First-principles data

| Compound | System | Method | Ionisation energy [eV] |
|---|---|---|---|
| monoclinic zirconium dioxide | (010) face, 10.4 Å thick film | HSE06@PBE | 4.78 |